First-principles data

At the DFT-HSE06 level, Mg substituting for Ge (MgGe) in alpha-quartz GeO2 (P3_121) (charge +2, spin 2, about C1 symmetry, nucleus: Ge with 4 O at 1.72 to 1.82 Å, 4.24 Å from the atom with the most spin) (remark: a lower, rearranged state exists; the ground state is unsure) shows a ⁷³Ge NQCC (eQV_zz/h) of -38.7 MHz, an EFG asymmetry (Vxx − Vyy)/Vzz of 0.32, a ∫(ρ↑ − ρ↓) dV over the atom's Voronoi cell of -0.008 electrons, a PAW-sphere s spin population of the atom of -0.005 electrons, an atomic p spin population ρp (PAW sphere) of -0.013 electrons and a d contribution to the site's PAW-sphere spin magnetisation of 0.004 electrons. According to r2SCAN on HSE06 geometries, the Ge-Ti pair (GeAl–TiAl) in wurtzite AlN (charge -1, spin 1/2, about Cs symmetry, nucleus: Ge with 3 N at 1.96 to 1.98 Å and 1 Ti at 2.62 Å, part of the defect, 2.62 Å from the atom with the most spin) has a ⁷³Ge NQCC (eQV_zz/h) of 62.2 MHz and a ∫(ρ↑ − ρ↓) dV over the atom's Voronoi cell of 0.043 electrons.